DFT results

Task: estimate the r²SCAN result for C1 Mg1 Sc2 Sn1 (P4/mmm).
Answer: volume 18.1 Å³/atom